First-principles data

Compound, Space group, System, Method, Average surface energy of the two slab faces [J m-2], "Average of the principal surface stresses (mean of both faces, tension positive) [N/m]"
hexagonal BaNi9P5(10-11), No. 194, "outermost layer 2 Ni, subsurface 2 P and, on the other side, outermost layer Ni, subsurface P", r²SCAN, 1.44, 1.0
rhombohedral Y8GeP3S4(0001), No. 166, "outermost layer 4 S, subsurface 4 Y and, on the other side, outermost layer 4 Y, subsurface GeP3", r²SCAN, 1.72, -0.1
theta-tantalum nitride(10-11), No. 187, "outermost layer N, subsurface Ta and, on the other side, outermost layer Ta, subsurface N", r²SCAN, 3.36, 4.9
tetragonal HfNiZn5(001), No. 123, "outermost layer HfZn, subsurface 2 Zn and, on the other side, outermost layer 2 Zn, subsurface Ni", r²SCAN, 1.54, 1.5